Calculated properties

InCrO3 [R-3], (0001) surface by r2SCAN → surface energy 1.3 J/m²
NaNiF5 [P212121], (011) surface, no spin by r2SCAN → surface energy 0.3 J/m²
(C2H6)(CH4)(HCl)2(PCl2F) [P1], (111) surface by r2SCAN+rVV10 (remark: perhaps lowered by a distortion) → surface energy 0.1 J/m²
NiIr3Ge4 [Pm], (001) surface, no spin by r2SCAN → surface energy 1.7 J/m²